Crystal  Symmetry  Case  Functional  Remark  Result
trigonal LaAl₂SiSn  No. 156  -  PBEsol  -  bulk modulus B 67 GPa
rhombohedral ScGa₃Se₂Te₄  No. 160  lattice parameters set to ScSb₃Se₂Te₄ values  r2SCAN+SOC  -  DOS within ~0.2 eV of EF 0.330 states/eV per atom
hexagonal TiRhAl₂  No. 187  -  WC  -  atomic volume 15.2 Å3/atom
orthorhombic InGa₂AlSb₄  No. 38  -  PET-OMat-S (machine-learned potential)  -  G_Hill 24.21 GPa; Young's modulus (Voigt–Reuss–Hill average) 61.15 GPa; Voigt-Reuss-Hill Poisson ratio ν_VRH 0.263; Vickers hardness (empirical model) 3.656 GPa; polycrystalline longitudinal elastic wave velocity vl 3.867 km/s; S-wave velocity of the polycrystalline material 2.193 km/s
tetragonal Mg₃Zr₄Al  No. 123  -  r2SCAN  -  atomic volume 21.2 Å3/atom
V4Co4SiGe3  P-43m  at 8 GPa  evGW0@PBEsol  -  calculated VBM–CBM gap 1.00 eV
rhombohedral ordered Sn₀.₅Ge₂.₅C  No. 160  (0001) in-plane biaxial strain of +1.5%  HSE06  -  DOS within ~0.2 eV of EF 0.065 states/eV per atom; E_strain 5.097 meV per atom; average in-plane stress (tensile positive) 2.709 GPa
chalcopyrite CuGaS2  I-42d  -3% uniaxial strain along [110], other dimensions held  HSE06  -  lowest ω_opt(Γ) (< 0 if imaginary) 79.01 cm-1
trigonal VMo₃S₂Se₆  No. 156  -  r2SCAN+D3(BJ)  without LO-TO splitting  highest Γ-point phonon frequency 437 cm-1
monoclinic Rb₃Cr₃SeS₅  No. 8  -  r2SCAN  doubtful  conduction-band effective mass 0.56 m0
tetragonal GdInAl₃  No. 107  -  r2SCAN  not the ground state; without LO-TO splitting  highest Γ-point phonon frequency 351 cm-1
cubic Ca₂AuSi  No. 225  -  HSE06  -  atomic volume 23.6 Å3/atom
rhombohedral ZrW₂N₃  No. 155  -  SCAN  -  DOS within ~0.4 eV of EF 0.350 states/eV per atom
CrFe4  I4/mmm  -  rVV10  doubtful  DOS within ~0.2 eV of EF 0.929 states/eV per atom; spin polarisation in the vicinity of the Fermi level 25.13 %; highest spin magnetic moment among all atomic sites 2.385 Bohr magnetons
double perovskite Ba₂MgTeO₆  -  -  OFR2  -  calculated VBM–CBM gap 2.23 eV
trigonal AlInWO₆  No. 149  -  LDA  -  conduction-band effective mass 0.95 m0